Computed values

Tm7P3S6 [P-31m] by r2SCAN+rVV10 => D_calc 6.59 g/cm3, energy relative to the most stable decomposition products 16 meV atom⁻¹
Sc2RuGe2 [C2/m] by DFT-r2SCAN => atomic volume 18 A^3/atom
PtAg2 [Immm], (101) surface, slab: large by the study of adsorption in BEEF-vdW (on RPBE's structures) => σ(E_ads) of OH from the BEEF-vdW ensemble 0.15 eV, σ(E_ads) of OOH from the BEEF-vdW ensemble 0.29 eV, spread of the binding energy difference between adsorbed OH and OOH across the BEEF-vdW ensemble 0.19 eV
ZrIrSi [Pnma], (101) surface by DFT-PBEsol => surface energy per unit area 2.3 J m-2
Eu3GaO [Pm-3m], (100) surface by RPBE => RPBE adsorption energy of N -1.07 eV
W9Au3C8 [P-6m2] by DFT-r2SCAN => magnetization M 0.0 μB per atom
V6WSe10S4 [R3] by r2SCAN+rVV10 => formation energy per atom -0.9 eV per atom
NaCa3AlAs2Se2 [P21/c], (10-2) surface by r2SCAN+rVV10 => surface energy per unit area 0.6 J m-2
Ti6O [P-31c] by DFT-r2SCAN => D_calc 4.73 g/cm3, energy relative to the most stable decomposition products -13 meV atom⁻¹, cohesive energy of the solid 5.31 eV per atom, DOS at the Fermi level 0.53 per eV per atom
Cs4Sc15S18 [R-3], no spin by r2SCAN+rVV10 => calculated electronic band gap 0.0 eV
MgRh2Pb2 [P-3m1], (0001) surface by DFT-r2SCAN => surface energy per unit area 0.6 J m-2
TiMnSi2 [Pbam], (110) surface by DFT-r2SCAN => surface energy per unit area 1.9 J m-2
La2Ni3 [P21/c], NSP calculation by DFT-r2SCAN => formation energy per atom -0.3 eV per atom
YPtAlO5 [Pbam] by DFT-r2SCAN => bulk modulus K 182 GPa
Sc2Ga5RhO12 [P-1] by DFT-r2SCAN => atomic volume 11 A^3/atom
BaMgO2 [P3121] by r2SCAN+U ΔSCF, scaled to measurement => estimated lowest 4f→5d absorption energy of Ce³⁺ 3.54 eV